The reaction C3H8Cl2NSi* + H* → C3H9Cl2NSi at a full inhibitor layer of trichloro(propyl)silane (bound by Si(nPr)Cl3 + H* → SiC3H7Cl2* + HCl; 2.6 per nm²) on NH2/NH-terminated amorphous Si3N4 (4.3 NH2/nm², 4.3 NH/nm²) (in-plane cell area 1.16 nm²) was studied in transition-state theory on rev-vdW-DF2//r2SCAN+rVV10 (remark: r2SCAN+rVV10 missed its lab check on layers' densities and losses; its edge-sharing tetrahedra may be unusually reactive; one patch of a glass that a learned potential made; other bonds change too; the slab has a lower form), where its log10(k_rev/s⁻¹) at 250 °C equals 6.3, its Arrhenius activation energy for desorption of the gaseous product at 250 °C equals 0.75 eV and its decadic logarithm of the rate constant for release of the gaseous product from the surface in s⁻¹ at 250 °C equals 11.0.
Within transition-state theory on optB88-vdW//r2SCAN+rVV10, the reaction RuO4 → RuO3* + O* at a full inhibitor layer of ethanol (bound by EtOH → C2H5O* + ½ H2; 6.7 per nm²) on bare (100) face of TiN (cell footprint 1.78 nm², gas pressure set to 10 Pa) (remark: not checked against measurements; a higher saddle may lie on the way; a surface atom is drawn up, over an unknown barrier; from a constrained structure, not a true saddle; with estimated vibrations) is found to have a log10(k_rev/s⁻¹) at 250 °C of 5.8 and a log10 of the reactive sticking coefficient at 250 °C of 0.0.
Within transition-state theory on r2SCAN+rVV10, the reaction Ru(cymene)(chd) → C16H21Ru* + H* (by C-H scission; Ru(cymene)(chd) = (1,3-cyclohexadiene)(p-cymene)ruthenium) on clean (0001) surface of ruthenium (cell footprint 1.01 nm², gas pressure set to 10 Pa) (remark: this method missed its lab check on sticking probabilities; a higher saddle may lie on the way; crowded by its periodic images; with estimated vibrations) is found to have a log10(k_rev/s⁻¹) at 250 °C of 3.5 and a log10 of the reactive sticking coefficient at 250 °C of 0.0.
Within transition-state theory on rev-vdW-DF2//r2SCAN+rVV10, the reaction HfCp(NMe2)3 → C11H22HfN3* + H* (by C-H scission; HfCp(NMe2)3 = (cyclopentadienyl)tris(dimethylamido)hafnium) at a full inhibitor layer of butyl(dimethylamino)dimethylsilane (bound by SiMe2(nBu)(NMe2) → SiC8H20N* + ½ H2; 1.3 per nm²) on bare Cu(111) (1.48 nm² cell, gas at 10 Pa) (remark: not checked against measurements; a product has no bond to the surface, and might desorb; with estimated vibrations) is found to have a log10(k_rev/s⁻¹) at 250 °C of 12.6.
Within transition-state theory on rev-vdW-DF2//r2SCAN+rVV10, the reaction OctPO3H2 → C8H18O3P* + H* (by O-H scission; OctPO3H2 = octylphosphonic acid) on a-Al2O3 slab with 7.2 surface OH per nm² (cell footprint 2.22 nm², gas pressure set to 10 Pa) (remark: this method missed its lab check on sticking probabilities; one patch of a glass that a learned potential made; other bonds change too; the slab has a lower form) is found to have a log10(k_rev/s⁻¹) at 250 °C of 8.2.
The reaction CH3S* → CH3* + S* at a full inhibitor layer of methanethiol (bound by MeSH → CH3S* + ½ H2; 8.1 per nm²) on clean (110) surface of tungsten (in-plane cell area 1.48 nm²) was studied in transition-state theory on optB88-vdW//r2SCAN+rVV10 (remark: r2SCAN+rVV10 missed its lab check on layers' densities and losses; a higher saddle may lie on the way; other bonds change too; the products may lie far above their lowest places), where its log10(k_rev/s⁻¹) at 250 °C equals 6.9.
The reaction OH* + Hhfac → hfac* + H2O (Hhfac = hexafluoroacetylacetone (enol)) on amorphous HfO2 with 6.7 OH per nm² (1.19 nm² cell, gas at 10 Pa) was studied in transition-state theory on optB88-vdW//r2SCAN+rVV10 (remark: r2SCAN+rVV10 missed its lab check on sticking probabilities; one patch of a glass that a learned potential made; other bonds change too; with estimated vibrations), where its log10(k_rev/s⁻¹) at 250 °C equals 6.5.
The reaction [C2H5O]* + MoCl5 → Cl* + [C2H5O]MoCl4 at a full inhibitor layer of ethanol (bound by EtOH + OH* → C2H5O* + H2O; 5.6 per nm²) on Cu2O(100) with 5.6 bridging OH per nm² (a model of copper's native oxide) (1.43 nm² cell, gas at 10 Pa) was studied in transition-state theory on optB88-vdW//r2SCAN+rVV10 (remark: not checked against measurements; from a constrained structure, not a true saddle; other bonds change too; with estimated vibrations), where its log10(k_rev/s⁻¹) at 400 °C equals 4.1.
Within transition-state theory on optB88-vdW//r2SCAN+rVV10, the reaction MoO2Cl2 → MoO2Cl* + Cl* at a full inhibitor layer of bis(dimethylamino)dimethylsilane (bound by SiMe2(NMe2)2 → SiC6H17N2* + ½ H2; 2.0 per nm²) on bare Mo(110) (1.54 nm² cell, gas at 10 Pa) (remark: not checked against measurements; from a constrained structure, not a true saddle; the inhibitors move aside, over an unknown barrier; the top may be a constrained point on the way into the layer; with estimated vibrations) is found to have a log10(k_rev/s⁻¹) at 400 °C of -11.3 and a log10 of the reactive sticking coefficient at 400 °C of 0.0.
The reaction O-H* + Ru(acac)3 → O-Ru(acac)2* + Hacac (Ru(acac)3 = tris(acetylacetonato)ruthenium) at a full inhibitor layer of bis(dimethylamino)dimethylsilane (bound by SiMe2(NMe2)2 + H* → SiC4H12N* + C2H7N; 0.7 per nm²) on methylated amorphous SiO2 (a model of SiOCH), with 2.8 Si-CH3 and 1.4 OH per nm² (1.45 nm² cell, gas at 10 Pa) was studied in transition-state theory on r2SCAN+rVV10 (remark: not checked against measurements; one patch of a glass that a learned potential made; the slab may have a lower form; with estimated vibrations), where its log10(k_rev/s⁻¹) at 250 °C equals 8.7 and its log10 of the reactive sticking coefficient at 250 °C equals -23.9.
The reaction [C4H12NSi]H* + Hf(NMe2)4 → [C4H12NSi]Hf(NMe2)3* + HNMe2 (Hf(NMe2)4 = tetrakis(dimethylamido)hafnium) at a full inhibitor layer of bis(dimethylamino)dimethylsilane (bound by SiMe2(NMe2)2 + 2 H* → SiC4H13N* + C2H7N; 2.0 per nm²) on W native oxide, modeled as a-WO3 with 4.1 OH/nm² (cell footprint 1.46 nm², gas pressure set to 10 Pa) was studied in transition-state theory on optB88-vdW//r2SCAN+rVV10 (remark: not checked against measurements; a structure isn't fully relaxed; from a constrained structure, not a true saddle; one patch of a glass that a learned potential made; other bonds change too; the reference layer relaxed to a lower form; with estimated vibrations), where its log10(k_rev/s⁻¹) at 250 °C equals -4.9 and its log10 of the reactive sticking coefficient at 250 °C equals -15.7.
Within transition-state theory on r2SCAN+rVV10, the reaction MoCl5 → MoCl4* + Cl* at a full inhibitor layer of acetic acid (bound by AcOH → C2H3O2* + ½ H2; 7.2 per nm²) on clean (111) surface of platinum (cell footprint 1.67 nm², gas pressure set to 10 Pa) (remark: not checked against measurements; a surface atom is drawn up, over an unknown barrier; an inhibitor lifts off the surface, over an unknown barrier; an unconfirmed saddle; each molecule is taken to wait as the bound ion; includes a rearrangement of the surface; the inhibitors move aside, over an unknown barrier; with estimated vibrations) is found to have a log10(k_rev/s⁻¹) at 400 °C of 5.4.
Within transition-state theory on optB88-vdW//r2SCAN+rVV10, the reaction aniline → NHPh* + H* (by N-H scission, with further changes of bonds) on bare TiSi2 (C54) (001) (cell footprint 1.57 nm², gas pressure set to 10 Pa) (remark: r2SCAN+rVV10 missed its lab check on sticking probabilities; other bonds change too; the slab has a lower form) is found to have a log10(k_rev/s⁻¹) at 250 °C of 3.6 and a log10 of the reactive sticking coefficient at 250 °C of 0.0.
The reaction Hf(NO3)4 → Hf(NO3)3* + NO3* on hydroxylated monoclinic ZrO2(-111) with 4.5 bridging OH nm⁻² (cell footprint 1.33 nm², gas pressure set to 10 Pa) was studied in transition-state theory on r2SCAN+rVV10 (remark: this method missed its lab check on sticking probabilities; a higher saddle may lie on the way), where its log10(k_rev/s⁻¹) at 250 °C equals 7.7.
Within transition-state theory on rev-vdW-DF2//r2SCAN+rVV10, the reaction O-H* + Hf(MeCp)2Me(OMe) → O-Hf(MeCp)2(OMe)* + CH4 (Hf(MeCp)2Me(OMe) = methoxo(methyl)bis(methylcyclopentadienyl)hafnium) on a-Ta2O5 slab with 4.7 surface OH per nm² (cell footprint 1.27 nm², gas pressure set to 10 Pa) (remark: this method missed its lab check on sticking probabilities; one patch of a glass that a learned potential made; the slab has a lower form) is found to have a log10(k_rev/s⁻¹) at 250 °C of -7.4 and a log10 of the reactive sticking coefficient at 250 °C of 0.0.